Computed values

Within r2SCAN + SOC, Na2CrZrSe4 (P2/m) is found to have a magnetic anisotropy constant K of 0.041 MJ/m³, a magneto-crystalline anisotropy energy E<sub>MCA</sub> of 0.046 meV per magnetic atom, an anisotropy field of 0.41 T, a magnetic hardness parameter of 0.89 and a theoretical (BH)_max of 13 kJ/m³.
Lanthanum at the barium position (LaBa) in Ti<sub>4</sub>Ba<sub>2</sub>O<sub>9</sub>F<sub>2</sub> (C2/m) (optimal growth conditions for forming the defect) was studied in r2SCAN with HSE06 band edges (remark: further charges may be stable), where its defect formation energy E^f for a mid-gap Fermi level equals -1.33 eV.
AlPd<sub>4</sub>Mg<sub>5</sub> (P4/mmm) was studied in r2SCAN meta-GGA, where its universal elastic anisotropy (A<sub>U</sub>) equals 4.7.
Mn<sub>4</sub>Y<sub>3</sub>Ge<sub>4</sub> (Immm) was studied in r2SCAN + SOC, where its magnetic anisotropy constant K equals 0.043 MJ/m³ and its magneto-crystalline anisotropy energy E<sub>MCA</sub> equals 0.014 meV per magnetic atom.
Within HSE06 + SOC, Sb<sub>4</sub>Se<sub>3</sub> (R-3m) is found to have an intrinsic c-axis conductivity normalised by the relaxation time τ at 300 K of 5.7 ×10¹⁸ per Ω m s, an intrinsic c-axis conductivity normalised by the relaxation time τ at 600 K of 5.2 ×10¹⁸ per Ω m s and an intrinsic c-axis conductivity normalised by the relaxation time τ at 900 K of 6.0 ×10¹⁸ per Ω m s.
SrAu3Bi3 (P63/m) was studied in r2SCAN+rVV10, where its gold electric field gradient (V<sub>zz</sub>) equals 22.1 ×10²¹ V/m² and its η of the EFG at Au equals 0.28.
Sn<sub>2</sub>IrNi (P-3m1) was studied in r2SCAN meta-GGA, where its Ir quadrupolar coupling magnitude equals 565 MHz and its max. NQR freq. (Ir) equals 282 MHz.
PdFeCaGe<sub>2</sub> (I-4m2) was studied in r2SCAN meta-GGA, where its Curie–Weiss temperature equals -216 K.
Within r2SCAN+rVV10, HgAt3 (C2) is found to have a mercury electric field gradient (V<sub>zz</sub>) of 9.44 ×10²¹ V/m², a η of the EFG at Hg of 0.58, a Hg quadrupolar coupling magnitude of 88.3 MHz and a max. NQR freq. (Hg) of 46.6 MHz.
C24H24MnN2O8 (P-1) was studied in r2SCAN + SOC, where its magnetic anisotropy constant K equals 0.0034 MJ/m³ and its magneto-crystalline anisotropy energy E<sub>MCA</sub> equals 0.011 meV per magnetic atom.
Within HSE06 + SOC, the Ga<sub>0.9375</sub>Al<sub>0.0625</sub>Sb/In<sub>0.4375</sub>Ga<sub>0.5625</sub>P<sub>0.3125</sub>Sb<sub>0.6875</sub> heterojunction grown on GaSb(001) is found to have a conduction-band edge of In0.4375Ga0.5625P0.3125Sb0.6875 above that of Ga0.9375Al0.0625Sb of -0.257 eV and a theoretical E<sub>g</sub>(In<sub>0.4375</sub>Ga<sub>0.5625</sub>P<sub>0.3125</sub>Sb<sub>0.6875</sub>) of 0.467 eV.
Within r2SCAN meta-GGA, ZnNa<sub>2</sub>Ge<sub>2</sub>S<sub>6</sub> (Cc) is found to have an RMS atomic displacement (Na, a axis, 298 K) of 0.178 Å, an rms displacement of Na along the b axis at 298 K of 0.184 Å, a u<sub>rms</sub>,∥c(Na, 298 K) of 0.232 Å, an RMS atomic displacement (Zn, a axis, 298 K) of 0.141 Å, an rms displacement of Zn along the b axis at 298 K of 0.122 Å and a u<sub>rms</sub>,∥c(Zn, 298 K) of 0.126 Å.
Rh<sub>2</sub>CoFe (P4/mmm) was studied in r2SCAN + SOC, where its orbital contribution to the Fe magnetic moment with spins oriented along the c axis equals 0.064 Bohr magnetons, its orbital contribution to the Rh magnetic moment with spins oriented along the c axis equals 0.072 Bohr magnetons, its orbital magnetic moment of iron with spins along the a axis equals 0.063 Bohr magnetons and its orbital magnetic moment of rhodium with spins along the a axis equals 0.070 Bohr magnetons.
Zn<sub>4</sub>B<sub>6</sub>O<sub>12</sub>Se (I-43m) (at 600 kelvin) was studied in r2SCAN meta-GGA, where its phonon frequency below which 50% of the heat is carried equals 62 cm^-1 and its phonon frequency below which 90% of the heat is carried equals 512 cm^-1.
Within r2SCAN meta-GGA, AlB2-type TaB<sub>2</sub> is found to have a width of the hyperbolic frequency range of 0.00 eV.
Within r2SCAN with HSE06 band edges, an indium monovacancy (VIn) in double perovskite TaInSr<sub>2</sub>O<sub>6</sub> is found to have an unpaired electron count at charge 0 of 1 and an unpaired electron count at charge -1 of 0.00.
CuIrRh<sub>2</sub>Y<sub>4</sub> (P4/mmm) was studied in r2SCAN meta-GGA, where its iridium electric field gradient (V<sub>zz</sub>) equals -3.16 ×10²¹ V/m², its η of the EFG at Ir equals 0.00, its Ir quadrupolar coupling magnitude equals 62.3 MHz and its max. NQR freq. (Ir) equals 31.1 MHz.
AuVNb<sub>6</sub> (Cmmm) was studied in r2SCAN meta-GGA, where its Au quadrupolar coupling magnitude equals 111 MHz and its max. NQR freq. (Au) equals 55.6 MHz.
SrF (P4/nmm) was studied in r2SCAN+rVV10, where its DOS at E<sub>F</sub> equals 0.21 per eV per atom.
NiPd6Cu2 (Fmmm) was studied in r2SCAN + SOC, where its nickel orbital moment m<sub>orb</sub> for the [1 −0.64 0.02] spin direction equals 0.069 Bohr magnetons, its copper orbital moment m<sub>orb</sub> for the [1 −0.64 0.02] spin direction equals 0.002 Bohr magnetons, its nickel orbital moment m<sub>orb</sub> for the [−0.99 −0.17 1] spin direction equals 0.069 Bohr magnetons and its copper orbital moment m<sub>orb</sub> for the [−0.99 −0.17 1] spin direction equals 0.002 Bohr magnetons.
Within HSE06 hybrid DFT, BiPr<sub>3</sub>O<sub>6</sub> (R-3) (remark: 4f levels left out) is found to have a theoretical band gap with SOC of 3.42 eV and a theoretical spin-orbit-corrected direct band-gap energy of 3.43 eV.
Within r2SCAN + SOC, LuFe2B2 (I4/mmm) is found to have an orbital contribution to the Lu magnetic moment with spins oriented along the c axis of 0.010 Bohr magnetons, an orbital contribution to the B magnetic moment with spins oriented along the c axis of -0.004 Bohr magnetons and an orbital magnetic moment of lutetium with spins along the a axis of -0.006 Bohr magnetons.
Within r2SCAN with HSE06 band edges, a vanadium-on-magnesium antisite in VMgBiO<sub>5</sub> (P2<sub>1</sub>/c) (remark: further charges may be stable) is found to have a transition level ε(3+/2+) measured from the VBM of 1.30 eV, a transition level ε(3+/2+) measured down from the CBM of 3.09 eV, a transition level ε(2+/+) measured from the VBM of 2.03 eV, a transition level ε(2+/+) measured down from the CBM of 2.37 eV, a transition level ε(+/0) measured from the VBM of 3.20 eV and a donor ionization energy (+/0) of 1.19 eV.
Within r2SCAN meta-GGA, Ir-193 Mossbauer data on In<sub>2</sub>AgIr<sub>2</sub>Mg<sub>5</sub> (P4/mbm) is found to have a ΔE<sub>Q</sub>(Ir) of 0.76 mm/s, an iridium electric field gradient (V<sub>zz</sub>) of 4.83 ×10²¹ V/m² and a η of the EFG at Ir of 0.30.
Within r2SCAN meta-GGA, Cs<sub>2</sub>PoF<sub>7</sub> (C2/c) is found to have a formation energy from the elements of -2.52 eV atom⁻¹.
Within HSE06 + SOC, InScSe<sub>2</sub> (R-3m) is found to have a 300 K thermoelectric power (TEP) without doping of 464 μV/K and a 600 K thermoelectric power (TEP) without doping of 224 μV/K.
Within r2SCAN meta-GGA, Hf2ZrAu4Sn4 (I-42m) is found to have a gold electric field gradient (V<sub>zz</sub>) of 5.28 ×10²¹ V/m², a η of the EFG at Au of 0.25, an Au quadrupolar coupling magnitude of 69.8 MHz and a max. NQR freq. (Au) of 35.2 MHz.
Within r2SCAN+U, K3HgNi2F9 (P-3m1) is found to have a Ni quadrupolar coupling magnitude of 0.131 MHz and a max. NQR freq. (Ni) of 0.066 MHz.
Within r2SCAN meta-GGA, PdIrSr<sub>4</sub> (C2/c) is found to have an iridium electric field gradient (V<sub>zz</sub>) of -19.5 ×10²¹ V/m², a η of the EFG at Ir of 0.34, an Ir quadrupolar coupling magnitude of 385 MHz and a max. NQR freq. (Ir) of 196 MHz.
Within r2SCAN+rVV10 and r2SCAN, Sr3SiO (Imma) is found to have an electron polaron mass of 0.18 m0 and a m* (hole polaron) of 0.18 m0.
Al<sub>2</sub>PdFe (P4/mmm) was studied in r2SCAN + SOC, where its orbital contribution to the Fe magnetic moment with spins oriented along the c axis equals 0.027 Bohr magnetons and its orbital magnetic moment of iron with spins along the a axis equals 0.028 Bohr magnetons.
Arsenic at the silicon position (AsSi) in Ag<sub>2</sub>SiO<sub>3</sub> (P2<sub>1</sub>2<sub>1</sub>2<sub>1</sub>) (host decomposition products as atomic reservoirs) was studied in r2SCAN with HSE06 band edges, where its defect formation energy E^f for a mid-gap Fermi level equals 0.93 eV.